Simulation summary

1. AlGaO3 (space group R3c, no. 161), at 2.5 GPa: PET-MAD-S 1.6 (machine-learned potential) lowest optical phonon at the zone centre (negative if imaginary) 199.8 cm⁻¹
2. TiZrHf2O8 (space group Amm2, no. 38): PBEsol (remark: doubtful) mean electron effective mass 1.33 m_e